Calculated properties

Ac2ZnSn (space group Fm-3m) was studied in PET-OMat-S (machine-learned potential), where its Hill shear modulus equals 16.37 GPa, its Hill Young's modulus EH equals 43.42 GPa, its single-crystal elastic constant C11 equals 55.02 GPa, its single-crystal elastic constant C12 equals 35.03 GPa, its single-crystal elastic constant C44 equals 22.78 GPa and its Voigt-Reuss-Hill Poisson ratio ν_VRH equals 0.326.
Within PET-MAD-S 1.6 (machine-learned potential), orthorhombic CdCsF2I (space group #47) is found to have a Hill shear modulus of 14.05 GPa, a Hill Young's modulus EH of 37.31 GPa, a Voigt-Reuss-Hill Poisson ratio ν_VRH of 0.328, a polycrystalline P-wave velocity of 3.271 km/s, a transverse sound velocity vt of the polycrystalline aggregate of 1.655 km/s and a θD^el of 185.1 K.
tetragonal Al9CuAgIr (space group #99) was studied in MACE-MPA-0 (machine-learned potential), where its Hill shear modulus equals 17.31 GPa, its Hill Young's modulus EH equals 49.18 GPa, its single-crystal elastic constant C11 equals 153.9 GPa, its single-crystal elastic constant C12 equals 77.41 GPa, its single-crystal elastic constant C13 equals 80.19 GPa and its single-crystal elastic constant C33 equals 151.4 GPa.
orthorhombic AgCo3 (space group #44) was studied in EAM (force field), where its Hill shear modulus equals 37.21 GPa, its Hill Young's modulus EH equals 103.2 GPa, its Voigt-Reuss-Hill Poisson ratio ν_VRH equals 0.386, its polycrystalline P-wave velocity equals 4.669 km/s, its transverse sound velocity vt of the polycrystalline aggregate equals 2.009 km/s and its θD^el equals 288.8 K.
Within MACE-MPA-0 (machine-learned potential), Sr2HfTiO6 (space group Amm2) is found to have a Hill shear modulus of 78.77 GPa, a Hill Young's modulus EH of 197.7 GPa, a Voigt-Reuss-Hill Poisson ratio ν_VRH of 0.255, a polycrystalline P-wave velocity of 6.239 km/s, a transverse sound velocity vt of the polycrystalline aggregate of 3.579 km/s and a θD^el of 497.9 K.
PtNi3SiGe3 (space group Pm) was studied in PET-OMat-S (machine-learned potential), where its Hill shear modulus equals 51.61 GPa and its Hill Young's modulus EH equals 137.9 GPa.
HgMg3S3Se (space group P3m1) was studied in MACE-MPA-0 (machine-learned potential), where its Hill shear modulus equals 16.80 GPa, its Hill Young's modulus EH equals 45.43 GPa, its single-crystal elastic constant C11 equals 75.56 GPa, its single-crystal elastic constant C12 equals 43.36 GPa, its single-crystal elastic constant C13 equals 35.85 GPa and its single-crystal elastic constant C33 equals 80.48 GPa.
Within PET-OMat-S (machine-learned potential), orthorhombic GaAlPBi (space group #25) (in the GaAlPSb lattice) is found to have a Hill shear modulus of 31.36 GPa, a Hill Young's modulus EH of 81.19 GPa, a Voigt-Reuss-Hill Poisson ratio ν_VRH of 0.294, a polycrystalline P-wave velocity of 4.407 km/s, a transverse sound velocity vt of the polycrystalline aggregate of 2.379 km/s and a θD^el of 269.6 K.